Simulation summary

ordered TlSe0.75S0.25 [Fmm2, orthorhombic]
functional: hybrid DFT (HSE06)
remark: doubtful: it includes the strain energy of another functional's geometry
excess enthalpy over a mechanical mixture of I4/mcm TlSe and I4/mcm TlS: 2.621 meV atom⁻¹